Computed values

At the SevenNet-l3i5 (machine-learned potential) level, CoB2 in Pmmn, orthorhombic (remark: doubtful: it relaxed to a cell whose proportions differ from the given one's by over 8%) shows an E_form of -0.28 eV atom⁻¹.
At the SevenNet-l3i5 (machine-learned potential) level, Mo4Cr3WMn4Ga4 in P-43m shows an E_form of 0.00 eV atom⁻¹.